GFN1-xTB (tight binding) run on VSi5C6 in P-4m2 finished: density of states within about 0.4 eV of the Fermi level = 0.383 states/eV per atom
DFT-PBE run on intermetallic NbWMo₂ in Cmm2, -1.5% strain applied along the [100] axis finished: volume = 16.3 Å³ per atom
DFT-PBE run on VNiGeSi in Pmn2₁ (remark: doubtful: it includes the strain energy of another functional's geometry) finished: formation energy = -0.15 eV per atom
MACE-MPA-0 (machine-learned potential) run on BST50 in I4mm, -1.2% (001) biaxial strain finished: energy relative to the unstrained cell = 3.261 meV/atom, mean in-plane stress, positive in tension = -3.260 GPa
DFT-PBE run on indium gallium aluminum oxide (InGa₂AlO₆) in Cm, +1% strain applied along the [001] axis finished: volume = 11.5 Å³ per atom
PBE+D3 run on NaAlS2 in I41/amd finished: volume = 18.1 Å³ per atom
PBEsol+D4 run on cubic lanthanum aluminate in Pm3̄m, -1% strain applied along the [001] axis finished: energy relative to the unstrained cell = 1.036 meV/atom, uniaxial stress, positive in tension = -3.156 GPa
DFT-PBEsol run on GaBP₂ in P3m1, -0.8% (0001) biaxial strain (remark: doubtful: the gap is so narrow that the bands may be crossed or inverted) finished: calculated smallest direct gap = 1.069 eV
PET-OMat-S (machine-learned potential) run on hafnium niobium nitride (HfNbN₂) in P6̄m2 finished: bulk modulus = 277 GPa
DFT-r2SCAN run on Ta₃CP₂ in Amm2 finished: density = 10.79 g/cm³, mean distance to the nearest neighbour = 2.258 Å, lattice constant a = 6.463 Å, lattice constant b = 10.10 Å, lattice constant c = 5.820 Å, mean distance from the P site to its 5 nearest neighbours = 2.484 Å
DFT-PBEsol run on AlPN₂ in R3m, at the lattice parameters of AlBN₂ finished: mean distance to the nearest neighbour = 1.711 Å, mean distance from the P site to its first shell of neighbours = 1.665 Å
DFT-PBEsol run on intermetallic PtFe in R3̄m, strained +4.5% in shear between [0001] and [11̄00] finished: magnetic moment = 1.58 μB per atom; vs experiment: unstrained PtFe (L1_0, P4/mmm): saturation moment per atom = 1.7 μB (approximate value, magnetometry)
DFT-PBEsol run on WO2Cl2 in Pmc21, -1% uniaxial strain along [100] (remark: doubtful) finished: electron effective mass = 0.65 electron masses
DFT-PBE run on Ba2CaWS6 in I4/m finished: calculated band gap = 0.32 eV
DFT-PBEsol run on CuSbOSe in R3m (remark: without LO-TO splitting) finished: highest zone-center phonon = 281 cm⁻¹
MACE-MPA-0 (machine-learned potential) run on indium gallium nitride (In₂GaN₃) in Cm finished: shear modulus (Hill average) = 61.70 GPa, Young's modulus (Hill average) = 158.7 GPa, Poisson's ratio (Hill average) = 0.286, Vickers hardness (empirical estimate) = 9.316 GPa, longitudinal speed of sound in a polycrystal = 5.629 km/s, transverse speed of sound in a polycrystal = 3.082 km/s